Computed values

With DFT (PBEsol), we obtain for the (111) surface of bcc Fe [Im-3m] (4.9 Å film) (remark: doubtful: it includes the strain energy of another functional's geometry) a surface energy γ of 3.37 J/m2. When Fe (Im-3m) is measured, the mean surface energy is 1.95 J/m². With DFT-LDA, we obtain for LiHg3 [P63/mmc] a density of states within about 0.2 eV of the Fermi energy of 0.281 states/eV per atom. With DFT (PBEsol), we obtain for the (11-20) face of cadmium metaarsenate [P-31m, No. 162] (thickness t = 7.3 Å) an average nearest-neighbor distance of 1.837 Å, a vertical distance between the film's topmost and bottommost nuclei of 6.825 Å and a shortest interatomic distance of 1.681 Å. With r2SCAN meta-GGA, we obtain for titanium [Cmcm, No. 63] a density of states within about 0.4 eV of the Fermi energy of 1.074 states/eV per atom. Calculations on elemental silver [Cmcm, No. 63] with r2SCAN meta-GGA yield a density of states within about 0.4 eV of the Fermi energy of 0.262 states/eV per atom. With PET-OMat-S (machine-learned potential), we obtain for the (1 0 0) face of FeSnAs [Pmn2_1, No. 31] (thickness t = 4.5 Å) a surface energy γ of 0.84 J/m2. Calculations on ordered Bi2Te1.5Se1.5 [R-3m, No. 166] with HSE06 hybrid DFT yield a computed energy gap of 0.57 eV. Calculations on the (11-20) face of Cd2PI [P3m1, No. 156] (thickness t = 6.5 Å) with r2SCAN meta-GGA yield an average nearest-neighbor distance of 2.572 Å, a vertical distance between the film's topmost and bottommost nuclei of 4.851 Å and a shortest interatomic distance of 2.434 Å. With PET-OMAD-S (machine-learned potential), we obtain for the (1 1 0) face of CsCl-type ruthenium monosilicide (thickness t = 4.2 Å) a surface energy γ of 1.91 J/m2. With revPBE+D3(BJ), we obtain for a two-dimensional (2D) nanosheet of δ-gallium(II) selenide (layer count 4) an electron affinity (EA) of 3.81 eV. Experimentally, GaSe (phase not stated) has an electron affinity of 3.35 eV. With DFT (PBEsol), we obtain for the (11-20) surface of hexagonal WSi2 [P6222] (9.9 Å film) a surface energy γ of 2.28 J/m2. Calculations on a neutral vacant Bi site (Va(Bi)) (site 1 of 3) in a sheet of Bi3SbTe6 (supercell size: 20 atoms) with PBEsol+D3 yield a workfunction of 4.62 eV. Calculations on the (010) surface of gamma-Y2Si2O7 [P21/c] (16.2 Å film) with DFT (PBE) yield an electron affinity (EA) of 2.22 eV. With PET-OMat-S (machine-learned potential), we obtain for a neutral vacant N site (Va(N)) (site 1 of 2) in hexagonal ditantalum nitride [P-31m, No. 162] (supercell of 27 atoms, under tantalum-rich conditions) a formation enthalpy of 0.13 eV. Calculations on a neutral vacant N site (Va(N)) (site 1 of 2) in β-silicon nitride [P6_3/m, No. 176] (supercell size: 42 atoms) with PBE+D3 yield a M_tot per cell of 1 μB and a largest single-site spin moment (m_max) of 0.270 μB. Calculations on Mg2AgAu [P4/mmm, No. 123] with r2SCAN meta-GGA yield a B_0 of 82 GPa.